Calculated properties

- Li2PdH2 (I4/mmm), r2SCAN-relaxed structure: LAK + Boltzmann transport with a constant relaxation time (remark: the same calculation in r2SCAN missed its lab check on Hall coefficients for a constant mean free path; so anisotropic that a polycrystal's value can lie far from the mean) ordinary weak-field Hall coefficient at 295 K (negative if electron-like) (field along a) -5.41 ×10⁻¹⁰ m³/C, ordinary weak-field Hall coefficient at 295 K (negative if electron-like) (field along c) -4.96 ×10⁻¹⁰ m³/C, ordinary weak-field Hall coefficient at 295 K (negative if electron-like) (averaged over directions) -5.26 ×10⁻¹⁰ m³/C
- Cl2 on the bare CoSi2(111) surface, terminated by a complete Si-Co-Si trilayer, coverage 0.91 per nm², reacted: split into 2 × Cl (on Co and Si), 1 Cl-Cl bond opened: r²SCAN+rVV10 net Bader charge on the adsorbate's original atoms -1.35 e, work function change on adsorption -0.18 eV
- the aqueous conversion of [Ce(SO4)2(OH)(H2O)3]⁻ (distorted dodecahedral, singlet, ligand bound by 4 sulfuryl O) to [Ce(SO4)2(OH)(H2O)3]⁻ (pentagonal bipyramidal, singlet, ligand bound by 3 sulfuryl O), ligand, in any protonation state: sulfate: r²SCAN-D4/SMD//B3LYP-D4 with no outer waters (remark: not checked against measurements) standard Gibbs energy change at 25 °C 11.6 kJ/mol
- B4 zinc oxide, Li in an interstitial position, lowest-energy state along the hop path: r2SCAN meta-GGA (remark: a rival form or path lies close; not checked against measurements) lowest principal value of the elastic dipole (positive if it expands the crystal) (charge +1, Fermi level at the valence band top) 5.2 eV, middle principal value of the elastic dipole (positive if it expands the crystal) (charge +1, Fermi level at the valence band top) 6.3 eV, highest principal value of the elastic dipole (positive if it expands the crystal) (charge +1, Fermi level at the valence band top) 6.3 eV
- HCOOH adsorbed on Rh(111) precovered with 6.0 CO per nm², 1.01 nm² cell: r²SCAN+rVV10//rev-vdW-DF2 (remark: the same calculation in rev-vdW-DF2 missed its lab check on clean surfaces; the slab's lower magnetic state isn't used) adsorption energy (negative if bound) -1.22 eV
- gaseous Y2(C4H14NSi2)6 in the saturated vapor over solid Y2(C4H14NSi2)6 (C4H14NSi2 has SMILES C[SiH](C)[N-][SiH](C)C), P-1 molecular crystal with 2 formula units in the primitive unit cell: r²SCAN-D4//rev-vdW-DF2 (remark: the same calculation in rev-vdW-DF2 missed its lab check on differences between like compounds; melting and decomposition are ignored; this method overstates metal-organics' vapor pressures, on average over tenfold) mole fraction (at the temperature where the vapor pressure is 1 Torr) 2.6e-06
- single gas-phase pair of neutral Be and Ca atoms, spin treatment: unrestricted, state: lowest found: scalar-relativistic r²SCAN (remark: spin-contaminated, so the true ground state's may differ) net number of unpaired spins (1.5 Å apart) 2, net number of unpaired spins (2.8 Å apart) 0.00
- 4H-silicon carbide (P6_3mc), As_i diffusion, path: the lowest for long-range travel within one plane, charge +1: DFT (PBEsol) (remark: a change of spin could lower the barrier; not checked against measurements) migration barrier 2.47 eV
- amorphous HfO2 with 6.7 OH/nm², reaction O-H* + HfCl4 → O-HfCl3* + HCl at a full inhibitor layer of (dimethylamino)trimethylsilane (bound by SiMe3(NMe2) + H* → SiC3H9* + C2H7N; 2.5 per nm²), A = 1.19 nm² per cell: r²SCAN+rVV10 (remark: one patch of a glass that a learned potential made) Bader charge of the reacting H atom at the transition state 0.43 e, Bader charge of the reacting Hf atom at the transition state 2.57 e, Bader charge of the reacting Cl atom at the transition state -0.46 e
- Si-H cleavage reaction between the F⁻ anion and silicon in aqueous media (cluster model: SiH2(SiH3)-H), microsolvated by 3 extra waters, 1 mol/L etchant, associative route: ωB97M-V/SMD//B3LYP-D4 (remark: this method missed its lab check; the change with temperature is unreliable) Gibbs energy barrier at 80 °C (largest rise from the reactants or any minimum reached first) 123.6 kJ/mol, log10 of the Eyring rate per bond in s⁻¹ (80 °C, 1 mol/L of etchant) -5.4
- zinc-blende SiGe (F-43m), C migration by the interstitial mechanism, an ordered alloy, path: the lowest for long-range travel, charge 0: HSE06 hybrid DFT (remark: not checked against measurements) migration barrier 0.93 eV, migration volume (positive if pressure raises the barrier) -3.5 Å³, slope of the migration barrier with tensile biaxial strain in the (001) plane (minimum over orientations) -91 meV/%, slope of the migration barrier with tensile biaxial strain in the (001) plane (maximum over orientations) 122 meV/%, slope of the migration barrier with tensile strain under uniaxial stress along [110] (minimum over orientations) -60 meV/%, slope of the migration barrier with tensile strain under uniaxial stress along [110] (maximum over orientations) 105 meV/%
- reaction Al(CH3)(Cp)* → Al(Cp)* + CH3* on Al-terminated Al3Ta(110): optB88-vdW//rev-vdW-DF2 (remark: this method puts whole depositions too far uphill) reaction energy (each species adsorbed separately) 0.17 eV
- the reaction CH2NH* → CH2N* + H* on Si-terminated NbSi2(10-12): harmonic transition-state theory on rev-vdW-DF2 (remark: this method missed its lab check on barriers; the surface itself rearranges) log10 of the forward rate constant in s⁻¹ (200 °C) 5.7, log10 of the forward rate constant in s⁻¹ (300 °C) 7.0, log10 of the forward rate constant in s⁻¹ (400 °C) 8.0, log10 of the backward rate constant in s⁻¹ (300 °C, per site at unit coverages) 1.9, log10 of the reaction probability per collision from the gas (300 °C) 0.0
- bare Si(100), with buckled dimers (p(2×2)), C atom (bonded to O and Co, and to Si of the surface) of intact adsorbed Co(CO)3(NO), coverage 0.85 per nm²: PBEsol ΔSCF on r²SCAN+rVV10 geometries (remark: not checked against measurements; less sure, as electrons probably drifted into a level that the hole pulls down) core-level C 1s binding-energy shift (relative to C bonded to O and Co in gaseous Co(CO)3(NO)) -2.68 eV
- alpha-alumina (R-3c), complex formed by a Zn-on-Al substitution and a C-on-Al substitution, charge 0, atom: O with 1 C at 1.28 Å, 1 Zn at 2.06 Å and 1 Al at 2.20 Å, 1.3 Å from the defect: PBEsol ΔSCF on r²SCAN geometries (remark: such values missed their lab check) core-level O 1s binding-energy shift (relative to the perfect crystal) 2.06 eV
- In-Ga-Zn oxide (amorphous, 5:1:6 metal atomic ratio), O atom (neighbours Ga at 1.91 Å (which has 5 O), Zn at 1.94 Å (4 O), In at 2.08 Å (5 O)), defect-free quenched configuration #2, spectral broadening 1 eV, measured ZnO peak used as the energy calibration standard: r²SCAN with a full core hole (remark: such values missed their lab check; a learned potential made the glass) onset of the O K-edge absorption (where the cross-section reaches 0.25 Mb) 531.15 eV, centroid of the O K-edge absorption (over 528 to 548 eV) 538.54 eV, peak energy of the O K-edge absorption (1st of 3 peaks) 534.4 eV, peak energy of the O K-edge absorption (2nd of 3 peaks) 538.9 eV, peak energy of the O K-edge absorption (3rd of 3 peaks) 546.4 eV
- cubic zinc-blende Ga0.75Sc0.25N with 12.5% of the cations substituted by In, fully relaxed, single Ga30Sc12In6N48 SQS: r²SCAN+rVV10 (remark: not checked against measurements) energy relative to the wurtzite phase 50.5 meV per formula unit
- reactant complex of the gas-phase reaction MoO2Br2 + Si(NH2)(OSiH3)3 → MoO2(NHSi(OSiH3)3)Br + HBr, singlet; second reactant: a molecular model of an amino group on oxide; surface modeled: silicon oxynitride: ωB97X-D3(BJ) entropy at 298 K and 1 bar relative to the separated reactants -241.6 J/(mol K), Mo-O distance (additional bond between the two reactants) 2.45 Å, Mo-O Mayer bond order (additional bond between the two reactants) 0.15, total Hirshfeld charge on the first reactant's atoms -0.14 e
- In-Ga-Zn oxide (amorphous, 1:3:2 metal atomic ratio), O atom (neighbours Ga at 1.82 Å (which has 4 O), Ga at 1.91 Å (6 O), Zn at 2.00 Å (5 O)), defect-free, melt-quenched sample 1: r2SCAN meta-GGA (remark: not checked against measurements; a learned potential made the glass) initial-state O 1s binding-energy shift (relative to its element's mean in the defect-free film) -0.28 eV
- bare Mo(110) versus 4H-SiC(0001), with one OH on each top Si atom, initial uptake of MoO2Cl2 after the inhibitor (dimethylamino)trimethylsilane (100 Pa; a layer with a one-molecule gap in each cell wherever it stays), 10 Pa precursor partial pressure: transition-state theory on optB88-vdW//r²SCAN+rVV10 (no better than guessing on published processes) (remark: r2SCAN+rVV10 missed its lab check on sticking probabilities; first steps on ideal surfaces, not a film's selectivity; this approach missed its lab check on selectivity; uptake on Mo(110) may be too high; uptake on hydroxylated SiC is rough) log10 of the uptake rate on Mo(110) over that on hydroxylated SiC (250 °C) 8.5, log10 of the uptake rate on Mo(110) over that on hydroxylated SiC (400 °C) 7.9, log10 of the uptake rate on Mo(110) over that on hydroxylated SiC (550 °C) 7.5
- an O vacancy with added 2 H near the interface of amorphous HfO2 on amorphous InGa3Zn2O8, 2.5 Å into the amorphous InGa3Zn2O8 from interface 1: HSE06 hybrid DFT (remark: one site in one model; one charge is only metastable; the glass itself may hold the carrier; includes a wider rearrangement of the stack; this method missed its lab check) transition level above valence band of amorphous InGa3Zn2O8 (+2/0) 3.68 eV
- wurtzite Al0.75Sc0.25N with Ga on 8.33% of the cation sites, (0001) film at +2% biaxial strain, one quasi-random Al32Sc12Ga4N48 cell: DFT-LDA (remark: the same calculation in r2SCAN+rVV10 missed its lab check) optical permittivity perpendicular to c 5.29, optical permittivity along c 5.58
- CH3NCH2 on Al/Rh-terminated RhAl(110): rev-vdW-DF2 (remark: this method missed its lab check on binding energies) harmonic free energy of adsorption at 10 Pa (200 °C) 0.04 eV, harmonic free energy of adsorption at 10 Pa (300 °C) 0.31 eV, harmonic free energy of adsorption at 10 Pa (400 °C) 0.59 eV
- vacuum-separated ZrO2 (-111) slab containing 6 cation layers and constructed from the monoclinic structure (space group P21/c), surface loading of 2 H2O for every 44 Å² of each face: r²SCAN+rVV10 (remark: not checked against measurements) surface stress along the cell's 6.76 Å edge (positive if tensile) 1.74 N/m, surface stress perpendicular to the cell's 6.76 Å edge (positive if tensile) 2.11 N/m, magnitude of the shear surface stress along the cell's 6.76 Å edge 0.60 N/m